First-principles data

According to DFT (r2SCAN), Rh self-diffusion along the coincidence interface of Rh(111) with O-terminated α-quartz SiO2(0001) (periodic interface cell with 13:4 surface cells, 13.9° between the lattices, SiO2 strain -1.5% × -1.5%) (remark: this method missed its lab check; an idealized interface) has a diffusion activation energy along [-101], including any defect formation of 2.13 eV and a diffusion activation energy along [1-21], including any defect formation of 2.13 eV.

At the transition-state theory on ωB97M-V//r2SCAN+rVV10 level, the reaction C2H3O2* + NH3 → AcOH + NH2* at a full inhibitor layer of acetic acid (bound by AcOH + OH* → C2H3O2* + H2O; 0.7 per nm²) on methylated amorphous SiO2 (a model of SiOCH), with 2.8 Si-CH3 and 1.4 OH per nm² (1.45 nm² cell, gas at 10 Pa) (remark: r2SCAN+rVV10 missed its lab check on layers' densities and losses; one patch of a glass that a learned potential made; the slab may have a lower form) shows an Arrhenius parameter E_a for the rate constant from the adsorbed state at 250 °C of 0.64 eV, a log10 of the rate constant from the adsorbed state in s⁻¹ at 250 °C of 6.4, a log10 of the reverse rate constant in s⁻¹ at 250 °C of 7.6 and a log10 of the fraction of impinging molecules that react at 250 °C of -8.8.

At the harmonic transition-state theory on RPBE//rev-vdW-DF2 level, the reaction Mo(N(CH3)2)N* → MoN* + N(CH3)2* on Mo/N-terminated β-Mo2N(001) shows a log10 k_f(200 °C) in s⁻¹ of -1.7, a log10 k_f(300 °C) in s⁻¹ of 0.8, a log10 k_f(400 °C) in s⁻¹ of 2.7 and a 300 °C reverse rate constant per site at unit coverages, log10(k/s⁻¹) of 9.2.

According to r2SCAN+rVV10, 3-hexyne adsorbed on TiN(111) covered by a complete O layer continuing the N sublattice, with H on one third of the O atoms (supercell area of 0.93 nm²) has a shortest C–H distance between the molecule and the surface (C in the molecule, H in the surface) of 2.09 Å and a total Bader charge of the adsorbed molecule of 0.05 e.

At the HSE06 + transition-state theory with r2SCAN prefactors level, interstitial H in amorphous In-Ga-Zn oxide (In:Ga:Zn = 3:1:2) (168-atom sample no. 6) (remark: a learned potential made the glass; the activation energy is too high, to judge by measurements; the highest saddle's energy is only estimated; corrected for the glass's own relaxation) shows an Arrhenius activation energy of the defect diffusivity (q = +1, 100–400 °C) of 1.06 eV and a log10 of the frequency factor D_0 for diffusion in cm²/s, charge +1, 100–400 °C of -2.2.

At the DFT-PBEsol level, charge-compensated Sc-doped tetragonal HfO2 (P42/nmc) with Sc on 12.5% of cation sites and vacancies on 3.12% of O sites (zero stress, one Hf28Sc4O62 special quasirandom structure (SQS)) (remark: the same calculation in r2SCAN+rVV10 missed its lab check; the tetragonal cell is distorted, and is tetragonal only on average) shows an E − E_Pca2_1 of 9.7 meV per formula unit.

At the ωB97X-D3(BJ) level, the gas-phase oxidative addition Ru(PhEt) + H2 → RuH2(PhEt) (PhEt: ethylbenzene) shows a bond length r(H–H) for the reacting bond of reactant 2 of 0.76 Å and a bond order (Mayer) of the second reactant's H-H bond involved in the reaction of 1.00.

According to PBEsol + defect scattering theory, Cl on the La site in Al2La in Fd-3m (remark: not checked against measurements) has a Δρ_0/c in the dilute limit of 48.3 μΩ cm per at.%.

According to rev-vdW-DF2//r2SCAN+rVV10, the reaction Mo(cht)(CO)3 → Mo(cht)(CO)2* + CO (Mo(cht)(CO)3 = tricarbonyl(cycloheptatriene)molybdenum) on amorphous Al2O3 surface bearing 7.2 OH groups per nm² (supercell area of 1.11 nm²) (remark: not checked against measurements; one patch of a glass that a learned potential made; the slab has a lower form) has an E(adsorbed products) − E(separated reactants) of -0.07 eV, a net reaction energy with reactants and products at infinite separation of 0.20 eV and a reaction energy for desorption of the gaseous product of 0.28 eV.

At the DFT (r2SCAN) level, a Ga atom (bonded to 4 O; 3.49 Å from the defect) at an O vacancy holding one H (charge -1; as H on metal; the missing O was bonded to 2 Ga and 1 Zn; nearest metals Ga at 1.8 Å, Ga at 1.9 Å, Zn at 2.4 Å, Zn at 3.1 Å and Zn at 3.3 Å) in amorphous InGaZnO4 of low density (5.24 g/cm³) (remark: such values missed their lab check; a learned potential made the glass; metals trap two of the electrons, and in HSE06 such forms are almost never as stable as charge +1) shows a ⁷¹Ga NMR quadrupolar coupling parameter C_Q of 21.9 MHz and an electric-field-gradient (EFG) asymmetry η of 0.62.

According to RPBE on rescaled r2SCAN geometries, an isolated 1.23 nm thick (111) slab of CoSi2 in Fm-3m (atomic layers: 12, termination: Si on Co (both surfaces), as-cut outer layer spacing: 0.77 Å, adsorbate: Cl (ordered, top surface), coverage: 8.2 atoms/nm², temperature: 300 K, current direction: [10-1]) (remark: not checked against measurements) has a G_ball/W of 10.9 G₀/nm, a G_ballistic/A of 0.678 ×10¹⁵ S/m², a Sharvin conductance per unit area relative to the bulk value of 0.866, a conductivity ratio σ/σ_bulk assuming equal, constant relaxation times of 0.662 and a ballistic conductance normalised by that of the bare film for the same transport direction of 0.812.

According to optB86b-vdW, a bilayer of H-WSTe (S-W-Te from the bottom) on WSe2 midway between AbA BaB and AbA CbC stacking (sites lettered from the bottom, anions in capitals, strained to a common lattice) (remark: not checked against measurements; sensitive to the choice of valence shells) has an energy relative to AbA BaB stacking of 19.83 meV per unit cell and a vertical distance between the nearest atomic planes of adjacent layers of 3.217 Å.

At the r2SCAN+rVV10 level, the (100) surface of brookite (Pbca) TiO2 (long axis a, with water at a chemical potential of -1.5 eV from a free molecule's energy at 0 K, lowest termination found) (remark: not checked against measurements) shows a surface energy of 1.37 J/m² and a water coverage of 0 H2O per nm².

According to r2SCAN ΔSCF on r2SCAN+rVV10 geometries, a surface Ir atom (bonded to 9 Ir, and to Cl of the adsorbate; 0.1 Å above the adsorbate-free surface's top heavy atom; one of 3 alike) beside intact adsorbed SiCl4 on clean Ir(111) surface (adsorbed at a surface density of 0.98 × 10¹⁴ per cm²) (remark: its lab check passed, but had no case like this; at best metastable, as a reacted form is lower) has an Ir 4f7/2 BE (vs. E_F, one-point calibration to experiment) of 60.61 eV, an Ir 4f7/2 core-level shift with respect to the substrate line of -0.20 eV, an Ir 4f7/2 core-level shift excluding final-state screening, relative to the same line of the substrate of -0.27 eV and a relaxation contribution to the Ir 4f7/2 chemical shift with respect to the substrate peak of 0.07 eV.

According to r2SCAN+rVV10, a free-standing (111) film of 5 cation layers cut from polar orthorhombic (Pca21) ZrO2 (polar axis c, with 2 × (F⁻ added on the positive face and O replaced by F on the negative face) per 46 Å² cell) (remark: not checked against measurements) has a ⟨d_M–F⟩ for μ_2-F at the negative polar surface of 2.17 Å, an avg. F Bader charge (bound to 2 cations, negative polar face) of -0.79 e, a ⟨d_M–O⟩ for μ_3-O at the negative polar surface of 2.16 Å, an avg. O Bader charge (bound to 3 cations, negative polar face) of -1.33 e, a ⟨d_M–O⟩ for μ_4-O at the negative polar surface of 2.19 Å and an avg. O Bader charge (bound to 4 cations, negative polar face) of -1.34 e.

According to harmonic transition-state theory on r2SCAN+rVV10//rev-vdW-DF2, the reaction cyclo[CH2CH2CHCHCH]* → CpH* + H* on Al-terminated RuAl(100) (remark: the same calculation in rev-vdW-DF2 missed its lab check on barriers) has a log10 k_f(200 °C) in s⁻¹ of 1.9, a log10 k_f(300 °C) in s⁻¹ of 3.9, a log10 k_f(400 °C) in s⁻¹ of 5.2 and a 300 °C reverse rate constant per site at unit coverages, log10(k/s⁻¹) of 5.9.